When the ledge along [01-1] characteristic of vicinal planes tilted towards (111) from the (211) face of W (wolfram) (space group No. 229) (unreconstructed, one layer high) is calculated with DFT (PBEsol) (remark: not checked against measurements; not converged with the slab's thickness or the k-mesh; not resolved from the numerical error), the step-step repulsion coefficient A (in an energy per length of A/w² for terraces of width w) is -499 meV Å.
When the fragmentation of surface-bound Si3H8 into SiH3SiH2 and SiH3 adsorbates on Si-terminated CoSi2(111) after preadsorption of 9.0 × 10¹⁴ Cl atoms/cm² (1.12 nm² cell) is calculated with RPBE//rev-vdW-DF2 (remark: not checked against measurements; the surface itself rearranges; the layer rearranges into a higher form than its reference, and a lower one may exist; an adsorbed state may be short-lived; may include a further rebuilding of the surface), the reaction energy (each species adsorbed separately) is 3.81 eV.
We ran PBEsol ΔSCF on HSE06+D3(BJ) geometries on an O atom (bonded to 1 Hf at 1.78 Å; 0.0 Å from the defect's centre; 1.0 Å into the amorphous HfO2 from the interface) at an O dangling bond (backed by one Hf) (charge -1; 1.0 Å into the amorphous HfO2 from the interface) in a stack of 1L WSe2 covered by amorphous HfO2 (remark: atoms' shifts narrowly missed their lab check; one small model of the interface) and found that its core-level O 1s binding-energy shift (relative to the mean line inside the amorphous HfO2 without the defect) is -2.64 eV, its initial-state part of the O 1s shift (relative to the mean line inside the amorphous HfO2 without the defect) is -2.35 eV and its final-state (screening) part of the O 1s shift (relative to the mean line inside the amorphous HfO2 without the defect) is -0.29 eV.
When the gas-phase abstraction Sn(CH3)4 + Br → Sn(CH2)(CH3)3 + HBr is calculated with ωB97X-D3(BJ), the Hirshfeld charge on the Sn in the first product is 0.51 e, the Br-H distance (new bond in the second product) is 1.42 Å, the Br-H Mayer bond order (new bond in the second product) is 0.99 and the Hirshfeld charge on the Br in the second product is -0.10 e.
When a Ga atom (bonded to 4 O; to 5 O without the defect; 2.46 Å from the defect) at interstitial H (charge +1; as a hydroxyl; nearest metals Ga at 2.4 Å, Ga at 2.5 Å, Ga at 2.7 Å, Ga at 3.0 Å and Ga at 3.5 Å) in amorphous Ga2O3 is calculated with r2SCAN meta-GGA (remark: such values missed their lab check; a learned potential made the glass; includes a lasting rearrangement of the glass), the quadrupole coupling C_Q of ⁷¹Ga is 23.6 MHz and the field-gradient asymmetry η is 0.27.
We ran ωB97X-D3(BJ) on the gas-phase ligand exchange Ru(CH3)Cp(CO)2 + GeH4 → RuHCp(CO)2 + GeH3CH3 and found that its reaction entropy at 298 K and 1 bar is 19.2 J/(mol K) and its zero-point contribution to the reaction enthalpy is 2.3 kJ/mol.
When the elementary step SiHCl3* → SiCl3* + H* on the Si termination of TaSi2(10-12) at 7.9 nm⁻² Br precoverage (1.53 nm² cell) is calculated with rev-vdW-DF2 (remark: this method missed its lab check on clean surfaces' barriers; the layer has a lower arrangement that the search missed; the barrier may be too high, as the path starts above the reactants' lowest state; the surface itself rearranges; the layer rearranges into a higher form than its reference, and a lower one may exist; may include a further rebuilding of the surface), the energy of the transition state relative to the gas-phase reactant is 1.84 eV.
We ran HSE06 on r2SCAN geometries on an O atom (bonded to 1 In and 2 Ga at 1.82 to 2.14 Å) in In-Ga-Zn oxide (amorphous, 1:4:1 metal atomic ratio) (defect-free, quenched sample 6) (remark: such values missed their lab check; a learned potential made the glass) and found that its quadrupole coupling C_Q of ¹⁷O is 6.37 MHz.
We ran rev-vdW-DF2//r2SCAN+rVV10 on the reaction O-H* + Ga(NMe2)3 → O-Ga(NMe2)2* + HNMe2 (first ligand exchange) on hydroxylated bixbyite In2O3(111) with 3.4 bridging OH/nm² (1.78 nm² cell) (remark: not checked against measurements; includes a rearrangement after desorption; the path is probably at a poor site) and found that its desorption energy of the gaseous product is -0.02 eV.
When the band of the O-H stretch of weakly hydrogen-bonded OH bonded to Si (the 3rd highest in wavenumber of 3 such; one mode per cell) at the reacting site after the step Hf-O-H* + TiCl4 → Hf-O-TiCl3* + HCl (earlier: HfCl4 binds at O-H and loses Cl as HCl, then H2O replaces the grafted group's Cl with OH, releasing HCl (three times)) on α-cristobalite SiO2(101) with 4.9 single silanols per nm² (1.6 nm² cell) is calculated with DFT (PBEsol) (remark: such values missed their lab check in r2SCAN+rVV10; the product may have lower forms), the harmonic wavenumber is 3365 cm-1.
When an O atom (bonded to 2 In, 1 Ga and 1 Zn; to 2 In and 1 Ga without the defect; 3.01 Å from the defect) at an O vacancy holding one H (charge +1; as H on metal; the missing O was bonded to 1 In, 1 Ga and 1 Zn; nearest metals Ga at 1.8 Å, In at 2.1 Å, Zn at 2.3 Å, Ga at 3.1 Å and In at 3.7 Å) in In-Ga-Zn oxide (amorphous, 3:2:1 metal atomic ratio) is calculated with HSE06 on r2SCAN geometries (remark: such values missed their lab check; a learned potential made the glass; the sign means little, as η is near 1), the quadrupole coupling C_Q of ¹⁷O is 3.07 MHz.
We ran HISS on interstitial Cl in amorphous In-Ga-Zn oxide (In:Ga:Zn = 5:1:3) (mean over sites, Fermi level at the conduction band minimum, against ½Cl2) (remark: a learned potential made the glass; not checked against measurements) and found that its formation energy (charge -1) is -1.10 eV.
When the reaction AlH(EtCp)* → AlH* + (EtCp)* on Al/Ru-terminated RuAl(110) is calculated with optB88-vdW//rev-vdW-DF2 (remark: this method puts whole depositions too far uphill; an adsorbate's ring lies on the surface, and has nearly left its metal), the reaction energy (each species adsorbed separately) is -0.02 eV.
When the reaction Si-O + HBr → Si-Br + H-O of one molecule with one Si-O bond in OH-containing amorphous SiO2 (OH/Si molar ratio 1/6, cell composition Si36O75H6) (at one 1.61 Å bond picked for a low product, with the attacked Si bonded to 4 O, and the leaving O to 2 Si at an angle of 141° to the bond) is calculated with r2SCAN+rVV10 (remark: not checked against measurements; the glass is a bond-switching model), the energy of the molecule beside the bond before it reacts (relative to the free gas and the empty glass) is -0.16 eV.
When a carbon dopant on an oxygen site (C_O) in monoclinic zirconium(IV) oxide (space group No. 14) (on the O site with 3 Zr neighbours at a mean 2.09 Å, net spin 1 μB at charge +1 and 0 μB at charge 0, in a metastable form at charge 0) is calculated with HSE06 hybrid DFT (remark: one charge is never the lowest (negative U)), the mass-weighted displacement ΔQ between the charge states (+1/0) is 1.93 amu^½ Å and the largest displacement of an atom between the charge states (+1/0) is 0.12 Å.
We ran PBEsol on rescaled r2SCAN geometries on cleavage along a (111) plane doped with V at Ir sites in Ir (iridium) (space group No. 225) (3.91 V per nm² or 1 per 4 primitive cells of the plane, neutral cell, cut between atomic planes 2.22 Å apart) (remark: not checked against measurements; may be of another magnetic state) and found that its change in the rigid work of separation per V atom (from the pure crystal's) is 0.68 eV, its peak traction (in rigid separation, estimated at r2SCAN's peak opening) is 46.4 GPa and its relative change in the peak traction (from the pure crystal's, estimated at r2SCAN's peak opening) is 3.6 %.
We ran ωB97X-D3(BJ) on the gas-phase ligand exchange MoF5 + AlI3 → MoF4I + AlFI2 and found that its reaction entropy at 298 K and 1 bar is 5.3 J/(mol K) and its zero-point contribution to the reaction enthalpy is 1.2 kJ/mol.
When a free-standing (001) film of 10 cation layers cut from α-PbO2-type (Pbcn) SnO2 (indexed on a 4.7 × 5.7 × 5.2 Å cell, bare) is calculated with PBEsol on r2SCAN+rVV10 geometries (remark: not checked against measurements), the surface energy (mean of both faces) is 1.51 J/m², the energy relative to the bulk rutile (P42/mnm) phase is 297.5 meV per cation, the energy of the crystal that it was cut from relative to the bulk rutile (P42/mnm) phase is 42.4 meV per cation and the magnitude of the difference between its faces' vacuum levels is 0.00 eV.
We ran rev-vdW-DF2 on an isolated Os adatom on the bare TaC(100) surface (remark: the same calculation in r2SCAN+rVV10 missed its lab check on metal adatoms) and found that its adsorption energy from the free atom (negative if bound) is -5.750 eV.
We ran r2SCAN meta-GGA on the calcium-nitrogen pair (Ca_Hf–N_O) in monoclinic hafnium(IV) oxide (space group No. 14) (in its lowest form at each charge) (remark: not checked against measurements) and found that its transition level above valence band (+1/0) is 1.27 eV, its pressure coefficient of the transition level's height above the valence band (+1/0) is -23 meV/GPa and its pressure coefficient of the transition level's depth below the conduction band (+1/0) is 29 meV/GPa.
We ran r2SCAN+rVV10 on rutile TiO2 with 2 W for Ti and 1 Ti vacancy in 16 formula units (lowest arrangement found, stress-free, space group Fmmm) (remark: not checked against measurements) and found that its share of O in the valence band edge is 0.96, its share of Ti in the conduction band edge is 0.75, its share of W in the conduction band edge is 0.19 and its share of O in the conduction band edge is 0.06.
We ran HSE06 hybrid DFT on Si on C's site near the interface of nitrided SiO2 on the polar faces of 4H-SiC (0.7 Å into the 4H-SiC from interface 1, the Si face, (0001), of 4H-SiC against nitrided SiO2, at a site bonded to 4 Si) (remark: one site in one model) and found that its net spin moment (charge state +1) is 1 μB, its length of the Si atom's shortest bond, to C (charge state +1) is 1.873 Å, its intrinsic atomic orbital (IAO) charge of the Si atom (charge state +1) is 0.84 e and its largest Hirshfeld spin of one atom, on Si (charge state +1) is 0.61 μB.
We ran HISS on an O vacancy with added H near the interface of amorphous La2O3 on amorphous SiO2 (1.6 Å into the amorphous SiO2 from interface 1) (remark: one site in one model; the passivant doesn't stay bonded at the defect; its depth differs with its charge; the same calculation in HSE06 missed its lab check) and found that its transition level above valence band of amorphous La2O3 (+1/-1) is 4.15 eV.
We ran transition-state theory with Eckart tunneling on PBE0-D3(BJ)//ωB97X-D3(BJ) on the gas-phase ligand exchange GeCl4 + In(CH3)3 → GeCl3CH3 + In(CH3)2Cl (remark: not checked against measurements) and found that its log10 of the rate constant in cm³ molecule⁻¹ s⁻¹ (100 °C, high-pressure limit) is -24.8, its log10 of the rate constant in cm³ molecule⁻¹ s⁻¹ (200 °C, high-pressure limit) is -22.8, its log10 of the rate constant in cm³ molecule⁻¹ s⁻¹ (300 °C, high-pressure limit) is -21.5 and its log10 of the rate constant in cm³ molecule⁻¹ s⁻¹ (400 °C, high-pressure limit) is -20.6.
When an O atom (bonded to 2 Ga and 1 Zn; 4.00 Å from the defect) at an O vacancy (charge 0; the missing O was bonded to 2 In, 1 Ga and 1 Zn; nearest metals Zn at 1.7 Å, Ga at 1.7 Å, In at 2.4 Å, In at 2.4 Å and Ga at 3.3 Å) in amorphous In-Ga-Zn oxide (In:Ga:Zn = 4:1:1) is calculated with r2SCAN meta-GGA (remark: such values missed their lab check; a learned potential made the glass), the quadrupole coupling C_Q of ¹⁷O is 5.12 MHz and the field-gradient asymmetry η is 0.66.
When iron in an interstitial position (Fe_i) in TiSi2 (titanium disilicide) (space group No. 63) is calculated with RPBE on r2SCAN geometries (remark: not checked against measurements), the solution energy (against bulk Fe) is 0.00 eV.
We ran r2SCAN on r2SCAN+rVV10 geometries on a freestanding (100)-oriented film of rocksalt MgO (Fm-3m, 7 cation layers thick) (3×3 cell, bare, doped with 1 Be for Mg per 79 Å² cell, dopants in the outermost cation layer) (remark: not checked against measurements) and found that its solution energy (taking up wurtzite BeO and giving off rock-salt MgO) is 1.523 eV per Be and its change on doping in the vacuum-level step (face near the dopants minus far face) is 0.27 eV.
We ran HSE06 on r2SCAN geometries on a Zn atom (bonded to 4 O; 3.60 Å from the defect) at an O vacancy (charge 0; the missing O was bonded to 3 In; nearest metals In at 1.6 Å, In at 2.0 Å, In at 2.1 Å, Zn at 3.6 Å and Zn at 3.6 Å) in a-InZnO (In:Zn = 2:1) (remark: such values missed their lab check; a learned potential made the glass; the sign means little, as η is near 1) and found that its quadrupole coupling C_Q of ⁶⁷Zn is 11.4 MHz.
We ran HSE06 on r2SCAN geometries on an In atom (bonded to 5 O; to 6 O without the defect; 3.57 Å from the defect) at an O vacancy holding one H (charge -1; as H on metal; the missing O was bonded to 2 In and 1 Ga; nearest metals In at 1.9 Å, Ga at 1.9 Å, In at 2.4 Å, Zn at 2.6 Å and Zn at 3.3 Å) in In-Ga-Zn oxide (amorphous, 2:1:3 metal atomic ratio) (remark: such values missed their lab check, which had only other elements; a learned potential made the glass; it may ionize in a larger cell; metals trap two of the electrons, and in HSE06 such forms are almost never as stable as charge +1) and found that its quadrupole coupling C_Q of ¹¹⁵In is 171 MHz.
When H interstitial defect in the vicinity of the monoclinic HfO2(001)/a-SiO2 interface (0.2 Å into the amorphous SiO2 from interface 2, bonded to 1 O at charge +2, bonded to 1 Hf + 1 Si at charge -1) is calculated with HSE06 hybrid DFT (remark: one site in one model), the net spin moment (charge state +1) is 0.00 μB, the length of the H atom's shortest bond, to O (charge state +1) is 1.030 Å and the intrinsic atomic orbital (IAO) charge of the H atom (charge state +1) is 0.37 e.
When the sulfur-nitrogen pair (S_Si–N_i) in diamond cubic elemental silicon (space group No. 227) (charge 0, spin 1/2, about Cs symmetry, nucleus: Si with 4 Si at 2.35 to 2.36 Å, 3.87 Å from the atom with the most spin) is calculated with PBEsol on HSE06 geometries (remark: the cell is far too small for this state), the net spin on the atom (in its Voronoi cell) is 0.009 electrons.
We ran rev-vdW-DF2 on Rh(CH2CHCH2)(CO)2 on NH/Rh(211) at a precoverage of 7.5 NH/nm² (1.07 nm² cell) (remark: the layer rearranges into a higher form than its reference, and a lower one may exist) and found that its shortest bond from adsorbate Rh to surface Rh is 2.59 Å, its shortest bond from adsorbate C to surface Rh is 2.02 Å, its C-C bond length within the adsorbate is 1.47 Å, its longest Rh-C bond length within the adsorbate is 2.13 Å and its longest C-O bond length within the adsorbate is 1.19 Å.